Q: What does HSE12s give for SrAg2Se2 (space group P-3m1)?
A: The calculated smallest direct gap is 1.608 eV.

Task: estimate the SCAN result for MgZn2S3 (space group I-4m2).
Answer: calculated smallest direct gap 3.007 eV

Q: What does HSE06 give for GaAl4N5 (space group Immm) (-3% uniaxial strain along [010])?
A: The calculated smallest direct gap is 4.638 eV.

Q: What does RS-DDH+SOC give for Mg5SSeTe3 (space group R3m) (under uniaxial strain of +1.6% in the [0001] direction)?
A: The calculated smallest direct gap is 2.600 eV.

Task: estimate the HSE06 result for Na2CaGeCl6 (space group R3) (-0.75% biaxial strain in the (0001) plane).
Answer: calculated smallest direct gap 5.118 eV

Task: estimate the evGW0@PBEsol result for Tl2MgGeS4 (space group I-42m).
Answer: calculated smallest direct gap 1.752 eV

Task: estimate the r2SCAN+rVV10 result for RuGa2 (space group Fddd) (+2.25% isotropic strain within the (001) plane).
Answer: calculated smallest direct gap 1.130 eV

Task: estimate the TASK result for Cu3AgCl4 (space group I-42m) (+0.8% isotropic strain within the (001) plane).
Answer: calculated smallest direct gap 1.510 eV